[DFT-LDA] Co3Hf3Ge2Si (P-6) (remark: doubtful: it includes the strain energy of another functional's geometry): formation energy per atom = -0.78 eV atom⁻¹
[SevenNet-l3i5 (machine-learned potential)] Ge4S7Se (R3m): V/N = 20.5 Å^3/atom